DFT results

Ga dangling bond (backed by three As) with Si in place of the Ga near the interface of Al2O3 on In0.5Ga0.5As(110), 1.1 Å below interface 1 on the In0.5Ga0.5As side, top Al2O3/In0.5Ga0.5As(110) interface by r2SCAN (remark: one site in one model; shallow levels aren't counted) → most stable defect charge state with the Fermi energy at the valence-band maximum of In0.5Ga0.5As 1 e, q(EF = E_CBM), In0.5Ga0.5As 0.00 e